Calculated properties

| compound | space group | case | functional | result |
|---|---|---|---|---|
| Sr$_6$CaHfB$_6$O$_{18}$ | R$\bar{3}$ | - | r2SCAN | density 4.48 g/cm³; energy above competing phases -4 meV/atom; cohesive energy 6.50 eV/atom |
| calcium palladium arsenide Ca$_3$Pd$_4$As$_4$ | Pmmm | - | r2SCAN | magnetic moment 0.00 μB per atom |
| Bi$_2$Si$_3$O$_9$ | P6$_3$/m | - | r2SCAN | shear modulus 46 GPa; Young's modulus 109 GPa |
| bismuth indium oxide Bi$_3$InO$_6$ | R$\bar{3}$ | - | G0W0 from r²SCAN | calculated band gap by G0W0 3.57 eV |
| Mg2GeO4 | Fd-3m | (100) surface, atoms: as cut | r2SCAN | semilocal ionisation energy 7.49 eV; semilocal electron affinity 3.37 eV |
| intermetallic Ca$_2$In | Pnma | (100) surface plane | r²SCAN+rVV10 | surface energy 0.73 J/m² |
| magnesium hafnium nitride MgHfN$_2$ | I4$_1$/amd | - | HSE06 | magnetic moment 0.00 μB per atom |
| bismuth scandium zirconium sulfide Bi$_{16}$Sc$_{15}$ZrS$_{48}$ | R3 | - | r2SCAN | volume 24.0 Å³ per atom |